Simulation summary

Ru$_4$ZnGa$_5$ (space group P4/mmm, #123) by TM => density of states within about 0.2 eV of the Fermi level 0.557 states/eV per atom